Simulation summary

Formula & Symmetry & System & Theory & Remark & Result & experiment \\
\hline
AlPtCoTa & F-43m & - & DFT (r2SCAN) & - & reflectance at 589 nm 47.73 %; refractive index at 589 nm 4.448; extinction coefficient at 589 nm 2.088; refractive index at 193 nm 2.241; extinction coefficient at 193 nm 2.274 & - \\
AsP3 & R3m & biaxial ε∥ = -1.5%, (0001) plane & r²SCAN+D3(BJ) & - & reflectance at 589 nm 31.75 %; refractive index at 589 nm 3.516; extinction coefficient at 589 nm 0.461; refractive index at 193 nm 1.645; extinction coefficient at 193 nm 2.335 & - \\
SnCu6O8 & Fm-3m & external pressure of 1.5 GPa & DFT (r2SCAN) & - & reflectance at 589 nm 18.28 %; refractive index at 589 nm 2.349; extinction coefficient at 589 nm 0.530; refractive index at 193 nm 1.515; extinction coefficient at 193 nm 1.204 & - \\
Al5Ni4Ti & P4/mmm & biaxial ε∥ = +1%, (001) plane & TM & - & reflectance at 589 nm 48.34 %; refractive index at 589 nm 2.428; extinction coefficient at 589 nm 2.655; refractive index at 193 nm 1.619; extinction coefficient at 193 nm 2.324 & - \\
Ta6Hf2SiGe3 & C2 & - & r²SCAN+rVV10 & - & reflectance at 589 nm 49.73 %; refractive index at 589 nm 3.682; extinction coefficient at 589 nm 2.717; refractive index at 193 nm 2.568; extinction coefficient at 193 nm 2.079 & - \\
V3Re5 & P4/mmm & - & MGGAC & - & reflectance at 589 nm 50.65 %; refractive index at 589 nm 4.216; extinction coefficient at 589 nm 2.639; refractive index at 193 nm 0.999; extinction coefficient at 193 nm 3.102 & - \\
PtRu8 & I4/mmm & - & DFT-PBEsol & - & reflectance at 589 nm 75.78 %; refractive index at 589 nm 3.467; refractive index at 193 nm 0.752 & - \\
ZnPdCs2Br6 & I4/mmm & - & DFT-PBEsol & - & reflectance at 589 nm 24.60 %; refractive index at 589 nm 2.727; extinction coefficient at 589 nm 0.759; refractive index at 193 nm 2.248; extinction coefficient at 193 nm 0.712 & - \\
Ba2Tl2O5 & Ima2 & - & DFT (r2SCAN) & - & reflectance at 589 nm 18.52 %; refractive index at 589 nm 2.443; extinction coefficient at 589 nm 0.374; refractive index at 193 nm 1.973; extinction coefficient at 193 nm 0.718 & - \\
BF2 & P42/mnm & - & r²SCAN+rVV10 & - & reflectance at 589 nm 6.413 %; refractive index at 589 nm 0.612; extinction coefficient at 589 nm 0.131; refractive index at 193 nm 1.171; extinction coefficient at 193 nm 0.159 & - \\
MoTa2S2Se4 & P3m1 & - & DFT (r2SCAN) & - & reflectance at 589 nm 33.62 %; refractive index at 589 nm 3.644; extinction coefficient at 589 nm 0.625; refractive index at 193 nm 2.093; extinction coefficient at 193 nm 2.353 & - \\
CoZrGe2 & P4/nmm & - & DFT-PBEsol & - & reflectance at 589 nm 54.26 %; refractive index at 589 nm 2.858; extinction coefficient at 589 nm 3.180; refractive index at 193 nm 1.626; extinction coefficient at 193 nm 2.421 & - \\
tantalum hemicarbide & Pnma & in the Mo2C lattice & DFT (r2SCAN) & - & reflectance at 589 nm 51.14 %; refractive index at 589 nm 3.795; extinction coefficient at 589 nm 2.841; refractive index at 193 nm 2.288; extinction coefficient at 193 nm 2.243 & - \\
HfGa2CdO6 & P-6m2 & - & mBEEF & doubtful: the cell isn't fully relaxed & reflectance at 589 nm 10.34 %; refractive index at 589 nm 1.937; extinction coefficient at 589 nm 0.123; refractive index at 193 nm 2.041; extinction coefficient at 193 nm 0.797 & - \\
rutile lead(IV) oxide & - & - & r²SCAN+rVV10 & - & reflectance at 589 nm 19.01 %; refractive index at 589 nm 2.376; extinction coefficient at 589 nm 0.580; refractive index at 193 nm 1.674; extinction coefficient at 193 nm 0.845 & refractive index 2.229 \\
AlIn2BAs4 & Amm2 & - & DFT (r2SCAN) & - & reflectance at 589 nm 34.85 %; refractive index at 589 nm 3.724; extinction coefficient at 589 nm 0.740; refractive index at 193 nm 1.251; extinction coefficient at 193 nm 2.552 & - \\
Pd5PbAs & P4/mmm & - & OFR2 & - & reflectance at 589 nm 62.54 %; refractive index at 589 nm 2.686; extinction coefficient at 589 nm 3.885; refractive index at 193 nm 1.547; extinction coefficient at 193 nm 1.828 & - \\
InFeHf2 & P4/mmm & - & WC & - & reflectance at 589 nm 56.04 %; refractive index at 589 nm 3.955; extinction coefficient at 589 nm 3.381; refractive index at 193 nm 1.137; extinction coefficient at 193 nm 2.575 & - \\
BaCuZn2 & Cmcm & - & DFT-PBEsol & - & reflectance at 589 nm 60.10 %; refractive index at 589 nm 1.794; extinction coefficient at 589 nm 3.190; refractive index at 193 nm 0.828; extinction coefficient at 193 nm 1.426 & - \\
Zr2Ta3Cr & R-3m & +2.4% uniaxial strain along [1-100] & LAK & - & reflectance at 589 nm 57.00 %; refractive index at 589 nm 3.600; extinction coefficient at 589 nm 3.511; refractive index at 193 nm 1.452; extinction coefficient at 193 nm 2.537 & - \\
AlIn5P3Sb3 & P3m1 & - & SCAN+rVV10 & - & reflectance at 589 nm 39.02 %; refractive index at 589 nm 4.101; extinction coefficient at 589 nm 0.940; refractive index at 193 nm 1.004; extinction coefficient at 193 nm 2.348 & - \\
In5RhLu & P4/mmm & - & MS1 & - & reflectance at 589 nm 59.51 %; refractive index at 589 nm 3.236; extinction coefficient at 589 nm 3.745; refractive index at 193 nm 1.154; extinction coefficient at 193 nm 2.232 & - \\
NiAs-type barium monoxide & P6_3/mmc & - & HSE06+BSE & - & reflectance at 589 nm 14.01 %; refractive index at 589 nm 2.197 & BaO (Fm-3m): refractive index 1.98 (at 589 nm, made by fusion) \\
Zr2InGe & P4/mmm & - & DFT (r2SCAN) & - & reflectance at 589 nm 62.03 %; refractive index at 589 nm 2.894; extinction coefficient at 589 nm 3.915; refractive index at 193 nm 1.415; extinction coefficient at 193 nm 2.702 & - \\
Fe5Al3 & Cmmm & +0.75% uniaxial strain along [001] & DFT-PBEsol & - & reflectance at 589 nm 57.90 %; refractive index at 589 nm 3.271; extinction coefficient at 589 nm 3.583; refractive index at 193 nm 1.840; extinction coefficient at 193 nm 1.978 & - \\
Au9ZnGa2 & P4/mmm & - & DFT-PBEsol & doubtful & reflectance at 589 nm 69.17 %; refractive index at 589 nm 1.480; extinction coefficient at 589 nm 3.613; refractive index at 193 nm 1.358 & - \\
TiTa2HfO8 & P2/m & - & DFT (r2SCAN) & - & reflectance at 589 nm 4.045 %; refractive index at 589 nm 1.480; extinction coefficient at 589 nm 0.138; refractive index at 193 nm 2.083; extinction coefficient at 193 nm 1.223 & - \\
CaRhC & P42/mmc & - & DFT (r2SCAN) & doubtful & reflectance at 589 nm 64.91 %; refractive index at 589 nm 1.444; extinction coefficient at 589 nm 3.238 & - \\
Ga3AlNAs3 & R3m & - & DFT (r2SCAN) & - & reflectance at 589 nm 28.87 %; refractive index at 589 nm 3.286; extinction coefficient at 589 nm 0.329; refractive index at 193 nm 1.744; extinction coefficient at 193 nm 2.554 & - \\
AgCd2GaO4 & Fmm2 & - & SCAN+rVV10 & - & reflectance at 589 nm 13.64 %; refractive index at 589 nm 2.049; extinction coefficient at 589 nm 0.440; refractive index at 193 nm 1.925; extinction coefficient at 193 nm 0.599 & - \\
GaFe4Ti3 & P4/mmm & - & DFT (r2SCAN) & - & reflectance at 589 nm 55.69 %; refractive index at 193 nm 1.066 & - \\
Cs4Te3Se & Pm & - & TASK & - & reflectance at 589 nm 13.76 %; refractive index at 589 nm 2.179; extinction coefficient at 589 nm 0.005; refractive index at 193 nm 1.814; extinction coefficient at 193 nm 1.115 & - \\